{"formula": "SnPt3S8", "sg": "P2/m, monoclinic", "case": "ultrathin sheet, 2 layers", "xc": "DFT-LDA", "electron affinity [eV]": 5.07}